First-principles data

GGA-PBEsol gives an Ag atom occupying an Au lattice site (7-fold site) in Au<sub>2</sub>ScYGe<sub>2</sub> (#156) (1 of 8 replaced) a substitution energy E<sub>sub</sub> of 0.7 eV.
r²SCAN gives a Mg atom occupying a Ni lattice site in Ni<sub>2</sub>ZrSi<sub>2</sub> (#139) (1 of 10 replaced) a substitution energy E<sub>sub</sub> of 1.8 eV.
r2SCAN+rVV10 predicts that a Cd atom occupying an Al lattice site in AlRbC<sub>2</sub>O<sub>6</sub> (#148) (1 of 4 replaced) has a substitution energy E<sub>sub</sub> of 7.0 eV.
PET-OMat-S+D3(BJ) (machine-learned potential) gives a K atom occupying a Na lattice site (4-fold site) in Sn<sub>12</sub>SrNa<sub>10</sub> (#217) (1 of 20 replaced) a substitution energy E<sub>sub</sub> of -0.1 eV.
r²SCAN gives a Ga atom occupying a Sn lattice site in SnSr<sub>4</sub>O<sub>6</sub> (#167) (1 of 4 replaced) a substitution energy E<sub>sub</sub> of 1.8 eV.
MACE-MPA-0 (machine-learned potential) gives a Mn atom occupying a Ta lattice site (3-fold site) in MoNbTa<sub>2</sub>C<sub>3</sub> (#160) (1 of 8 replaced) a substitution energy E<sub>sub</sub> of 0.8 eV.
GGA-PBEsol gives Cu substituting for Ni in HfCoNi4 (F-43m) (1 in 16) a substitution energy E<sub>sub</sub> of 0.3 eV.
SevenNet-0 (machine-learned potential) gives F substituting for O in OsOCl2 (Immm) (1 in 9) (remark: doubtful: it includes the strain energy of another functional's geometry) a substitution energy E<sub>sub</sub> of 0.2 eV.
r²SCAN gives a Bi atom occupying a Sn lattice site (5-fold site) in Sn<sub>2</sub>Rh<sub>2</sub>Sr (#67) (1 of 12 replaced) a substitution energy E<sub>sub</sub> of 0.6 eV.
r²SCAN predicts that Mn substituting for Al in Pt3Al (I4/mcm) (1 in 8) has a substitution energy E<sub>sub</sub> of 1.3 eV.
OFR2 gives a Zr atom occupying a Ta lattice site in trirutile VTa<sub>2</sub>O<sub>6</sub> (1 of 8 replaced) (remark: not the ground state; doubtful: it includes the strain energy of another functional's geometry) a substitution energy E<sub>sub</sub> of -2.1 eV.
GGA-PBEsol predicts that a Ta atom occupying a vanadium lattice site in VMgO<sub>3</sub> (#63) (1 of 6 replaced) (remark: doubtful) has a substitution energy E<sub>sub</sub> of 0.0 eV.
r2SCAN+rVV10 gives a Pb atom occupying a Sb lattice site in Y<sub>4</sub>SiSb<sub>2</sub> (#122) (1 of 8 replaced) a substitution energy E<sub>sub</sub> of 1.1 eV.
MACE-MPA-0 (machine-learned potential) gives a Ga atom occupying a Sn lattice site (next to 3 Si and 1 Sn) in ordered Sn<sub>0.1875</sub>Ge<sub>0.0625</sub>Si<sub>0.75</sub> (#8) (1 of 9 replaced) a substitution energy E<sub>sub</sub> of -0.3 eV.
PET-OMat-S+D3(BJ) (machine-learned potential) gives substitutional Hg on the Al site (Hg(Al)) (next to 1 Cl) in Al2Te2ClI (Cm) (substitution level 1/12) a substitution energy E<sub>sub</sub> of 2.2 eV.
SCAN+rVV10 gives a Sn atom occupying a Sc lattice site in AlB2-type scandium diboride (1 of 8 replaced) (remark: doubtful: it includes the strain energy of another functional's geometry) a substitution energy E<sub>sub</sub> of 4.7 eV.
r2SCAN+D4 gives O substituting for N in InGaNSb (Pmn21) (1 in 8) a substitution energy E<sub>sub</sub> of -2.0 eV.
r2SCAN+D3(BJ) predicts that an As atom occupying a Se lattice site (site 3 of 5) in ordered HfSnS<sub>1.5</sub>Se<sub>2.5</sub> (#156) (1 of 15 replaced) has a substitution energy E<sub>sub</sub> of 2.3 eV.
HSE predicts that an Au atom occupying a Bi lattice site in Sc<sub>4</sub>GeCBi (#11) (1 of 4 replaced) has a substitution energy E<sub>sub</sub> of -0.3 eV.
N12 predicts that Pb substituting for V in V3Ni (Pm-3n) (1 in 24) (remark: doubtful: it includes the strain energy of another functional's geometry) has a substitution energy E<sub>sub</sub> of 1.6 eV.
GGA-PBEsol predicts that an Au atom occupying an Al lattice site (12-fold site) in epsilon-Al<sub>8</sub>Fe<sub>5</sub> (1 of 16 replaced) has a substitution energy E<sub>sub</sub> of 0.4 eV.
r²SCAN predicts that Sb substituting for Nb in NbPt2 (Immm) (1 in 9) has a substitution energy E<sub>sub</sub> of 2.4 eV.
SevenNet-l3i5 (machine-learned potential) gives an Ir atom occupying a Sn lattice site in LiNbO3-type zinc metastannate (1 of 8 replaced) a substitution energy E<sub>sub</sub> of 3.7 eV.
PBEsol+D3(BJ) gives a Cd atom occupying an Ag lattice site in AgKF<sub>6</sub> (#166) (1 of 4 replaced) (remark: doubtful: it includes the strain energy of another functional's geometry) a substitution energy E<sub>sub</sub> of 0.4 eV.